Q: What does PBEsol give for the barium zinc tin oxide Ba<sub>6</sub>ZnSnO<sub>2</sub> in #51?
A: The calculated band gap is 0.00 eV.

Task: estimate the r2SCAN result for intermetallic Ni<sub>7</sub>Pd<sub>3</sub> in #12.
Answer: net magnetic moment μ 0.67 Bohr magnetons per atom

Q: What does r2SCAN give for the silver technetium oxide AgTcO<sub>3</sub> in #216?
A: The net magnetic moment μ is 0.00 Bohr magnetons per atom.

Task: estimate the r2SCAN result for the lithium calcium yttrium sulfide LiCa<sub>2</sub>YS<sub>4</sub> in #65.
Answer: volume 22.1 Å3/atom

Task: estimate the r2SCAN result for Pr<sub>4</sub>Ru<sub>3</sub>Rh<sub>12</sub>Hg<sub>9</sub>B<sub>8</sub> in #12.
Answer: rigidity modulus 29 GPa and Young's modulus 79 GPa

Q: What does r2SCAN give for a N interstitial in intermetallic Ti<sub>20</sub>Ga<sub>7</sub>Sn<sub>8</sub> in #12?
A: The N–host binding energy for a single guest atom is 2.91 eV, the volume change on inserting one N atom is -0.3 Å3 and the net spin moment change of the simulation cell after inserting one nitrogen atom is -0.47 μB.

Task: estimate the r2SCAN result for the (101) surface plane of calcium copper aluminum oxide Ca<sub>2</sub>CuAlO<sub>4</sub> in #123.
Answer: ionization potential (IP) 3.92 eV

Task: estimate the r2SCAN result for NaSr2Y2Os6Si6 in I4/mmm.
Answer: D<sub>calc</sub> 8.03 g/cm^3, E<sub>compound</sub> − E<sub>competing</sub> phases 5 meV atom⁻¹, cohesion energy 5.90 eV atom⁻¹ and D(E<sub>F</sub>) 0.43 per eV per atom

Q: What does r2SCAN give for the (10-10) surface plane of iron tantalum nitride FeTa<sub>2</sub>N<sub>3</sub> in #194?
A: The workfunction is 4.20 eV.

Q: What does HSE06 give for the lithium manganese nitride Li<sub>5</sub>MnN<sub>2</sub> in #47?
A: The calculated band gap is 0.00 eV.

Q: What does r2SCAN give for the (07-72) surface plane of intermetallic Lu<sub>6</sub>MgPt<sub>7</sub> in #148?
A: The γ<sub>surf</sub> is 1.36 J/m².

Q: What does r2SCAN give for Cu<sub>3</sub>Cd<sub>2</sub>Zn<sub>2</sub>Al<sub>3</sub>Te<sub>8</sub>Se<sub>2</sub> in #5?
A: The D<sub>calc</sub> is 5.39 g/cm^3, the E<sub>compound</sub> − E<sub>competing</sub> phases is 29 meV atom⁻¹ and the cohesion energy is 3.06 eV atom⁻¹.